Computed values

Q: What does PBEsol on HSE06 geometries give for Al on Si's site next to P on Si's site in Si2N2O in Cmc21 (charge +1, spin 1/2, about C1 symmetry, nucleus: Al with 1 O at 1.74 Å and 3 N at 1.79 to 1.92 Å, part of the defect, 1.92 Å from the atom with the most spin)?
A: The ²⁷Al nuclear quadrupole coupling constant (NQCC) is 8.66 MHz and the integrated spin magnetization in the atom's Voronoi volume is -0.001 electrons.